## trigonal Te
GGA-PBEsol results
lowest optical phonon at the zone centre (negative if imaginary): 80.04 cm⁻¹

## PbGe2Si7 in R3m
PET-OMat-S (machine-learned potential) results
lowest optical phonon at the zone centre (negative if imaginary): 26.66 cm⁻¹

## ordered Hg0.5Zn0.5S in P63mc, uniaxial strain ∥ [11-20]: +2.4%, transverse dimensions constant
WC results
lowest optical phonon at the zone centre (negative if imaginary): 25.80 cm⁻¹

## spinel Al2CdS4
LDA results
lowest optical phonon at the zone centre (negative if imaginary): 98.77 cm⁻¹

## Al2CTe in R3m
GGA-PBEsol results
lowest optical phonon at the zone centre (negative if imaginary): 107.8 cm⁻¹

## Mo6CuPt in Pm-3
MACE-MPA-0 (machine-learned potential) results
lowest optical phonon at the zone centre (negative if imaginary): 58.47 cm⁻¹

## hcp Au in P63/mmc
EAM (force field) results
lowest optical phonon at the zone centre (negative if imaginary): 52.63 cm⁻¹

## magnesium cadmium zinc oxide (MgCdZnO3) in Cm
MACE-MPA-0+D3(BJ) (machine-learned potential) results
lowest optical phonon at the zone centre (negative if imaginary): 81.50 cm⁻¹

## CdK2O6Se2 in R-3m
LDA results
lowest optical phonon at the zone centre (negative if imaginary): -60.24 cm⁻¹
mean electronic relative permittivity: 3.336
long-wavelength refractive index (mean over directions): 1.826
birefringence (extraordinary less ordinary index): -0.204

## lanthanum scandium aluminum nitride (LaSc2AlN4) in I-4m2
PET-MAD-S 1.6 (machine-learned potential) results
lowest optical phonon at the zone centre (negative if imaginary): -303.7 cm⁻¹

## LaYO3 in P3m1
GGA-PBE results
lowest optical phonon at the zone centre (negative if imaginary): 112.7 cm⁻¹
mean electronic relative permittivity: 4.606
long-wavelength refractive index (mean over directions): 2.146
birefringence (extraordinary less ordinary index): -0.049

## Pd-Au compound Pd2Au in Immm, +4.5% [100]/[010] shear strain
GGA-PBE results
lowest optical phonon at the zone centre (negative if imaginary): 92.77 cm⁻¹